First-principles data

* cubic LuPo (space group Fm-3m): r²SCAN+rVV10 ρ 10.85 g/cm3, decomposition energy (negative if stable) 174 meV/atom, E_coh per atom 4.34 eV/atom, density of states at the Fermi level 0.67 per eV per atom